Simulation summary

Crystal, Space group, Case, Functional, Volume change [%]
Sc2Pt8P, P4/mmm, at 4.5 GPa, DFT (r2SCAN), -1.906
RbAlSe2O8, P-3m1, at 12 GPa, DFT (r2SCAN), -19.43
AuCo2Cu2In, "P3m1, no. 156", at 8 GPa, DFT-PBEsol, -4.318
ZrNbMo2Cr4C4, I4mm, at 7.5 GPa, DFT (r2SCAN), -2.603
NiAs-type IrSn, "P63/mmc, no. 194", at 3 GPa, DFT (r2SCAN), -1.675
PtSe6SnTi, "P312, no. 149", at 4 GPa, r2SCAN+rVV10, -9.732
GeSb4Se7, "P-3m1, no. 164", at 2 GPa, r2SCAN+rVV10, -4.420
C18H12N2O2, "C2, no. 5", at 4 GPa, r2SCAN+D3(BJ), -16.98
Ca4SnTe5, "I4/mmm, no. 139", at 1.5 GPa, DFT (r2SCAN), -3.376
AlAsGa5N5, "P3m1, no. 156", at 3 GPa, r2SCAN+rVV10, -1.815
ordered Ga0.5Al0.5Se0.75S0.25, "P3m1, no. 156", at 2 GPa, r2SCAN+D3(BJ), -5.378
BI3, P63/m, at 8 GPa, HSE06+D3, -38.06
Cd4PbTe5, "R-3m, no. 166", at 1.5 GPa, DFT (r2SCAN), -2.718
AlH6Lu, "R-3m, no. 166", at 2 GPa, hybrid DFT (HSE06), -2.360
Ba2Pt3CuSn4, P-4m2, at 1.5 GPa, DFT (r2SCAN), -1.697
GaMnNi2, "I4/mmm, no. 139", at 5 GPa, DFT-PBEsol, -2.541